crystal & space group & system & theory & remark & result & lab value \\
\hline
NbS & P3m1, No. 156 & Ga substituting for Nb, substitution level 1/18 & GGA-PBEsol & - & ΔE_sub 2.32 eV & - \\
Hf3N4Sc2(10-10) & P-3m1, No. 164 & film thickness 11.0 Å & WC & - & N(E) within ~0.2 eV of EF 0.500 states/eV per atom & - \\
Ru2CoAl3 & P4/mmm & (101) surface, 5.6 Å film & HISS & doubtful: it includes the strain energy of another functional's geometry & E_surf 2.99 J/m2 & - \\
Mg2O4Si & P-3m1, No. 164 & Co substituting for Mg (site 2 of 2), substitution level 1/12 & r²SCAN & - & computed largest gap near EF 1.869 eV; computed gap between the highest occupied and lowest unoccupied levels 1.869 eV & undoped Mg2O4Si (forsterite, Pnma): band gap = 8.8 eV (298 K, approximate value) \\
Co3Ni2RuTa2 & Cmmm, No. 65 & - & r²SCAN+rVV10 & - & net magnetization 0.33 μB per atom & - \\
AgPd4(10-11) & R-3m, No. 166 & film thickness 9.5 Å & HSE & - & N(E) within ~0.2 eV of EF 0.826 states/eV per atom & - \\
Ba9Ga4(110) & I4/m, No. 87 & film thickness 9.4 Å & r²SCAN & - & average nearest-neighbor distance 3.465 angstrom; extent of the slab's atomic coordinates along the surface normal 10.41 angstrom; shortest interatomic contact 3.246 angstrom & - \\
C2MoN4RuTa4 & Cm, No. 8 & - & PET-OMAD-S (machine-learned potential) & - & enthalpy of formation -0.51 eV per atom & - \\
Sr3Pd2Ge4 & - & (110) film, about 8 Å thick (on the ordered crystal's own axes), with Pt for the outermost Pd & GGA-PBEsol & - & average nearest-neighbor distance 2.623 angstrom; height difference Δz between the highest and lowest atoms 6.334 angstrom; nearest-neighbor distance between a substituted site and the rest of the film 2.393 angstrom & - \\
palmierite-type Ba3O8V2 & - & As substituting for O (5-fold site), substitution level 1/16 & r²SCAN+D3(BJ) & - & ΔE_sub 6.78 eV & - \\
CsLaTe2 & R-3m & (11-20) surface, 7.0 Å film & PET-OMat-S+D3(BJ) (machine-learned potential) & - & E_surf 0.55 J/m2 & - \\
MnP-type WP & Pnma & (110) surface, 7.0 Å film & r²SCAN & - & average nearest-neighbor distance 2.369 angstrom; extent of the slab's atomic coordinates along the surface normal 6.858 angstrom; shortest interatomic contact 2.298 angstrom & - \\